First-principles data

A Si atom (in a molecule with no bond to the surface; bonded to 3 O and C) of intact adsorbed SiPh(OMe)3 on α-cristobalite SiO2(101) with 4.9 single silanols per nm² (coverage 0.61 per nm²) was studied in r2SCAN ΔSCF on r2SCAN+rVV10 geometries (remark: its lab check passed, but had no case like this), where its Si 2p3/2 core ionization energy (relative to the vacuum level of the surface with no adsorbate, calibrated using one experimental peak) equals 108.04 eV, its Si 2p3/2 relative binding energy (substrate line set to zero) equals -0.61 eV, its Si 2p3/2 XPS shift due to initial-state effects, measured from the substrate's own peak equals -0.31 eV and its ΔBE_final(Si 2p3/2) vs. substrate peak equals -0.30 eV.

Within r2SCAN ΔSCF on r2SCAN+rVV10 geometries, a surface Si atom (bonded to H and 2 Si, and to O of the adsorbate; level with the adsorbate-free surface's top heavy atom) beside reacted SOCl2 (split into ClOS (on Si) and Cl (on Si)) on (2×1)-reconstructed Si(100) surface with each dimer atom capped by one H (surface concentration Γ = 0.85 nm⁻²) (remark: its lab check passed, but had no case like this; other products may be lower) is found to have a Si 2p3/2 core ionization energy (relative to the vacuum level of the surface with no adsorbate, calibrated using one experimental peak) of 104.96 eV, a Si 2p3/2 relative binding energy (substrate line set to zero) of 1.11 eV, a Si 2p3/2 XPS shift due to initial-state effects, measured from the substrate's own peak of 0.56 eV and a ΔBE_final(Si 2p3/2) vs. substrate peak of 0.55 eV.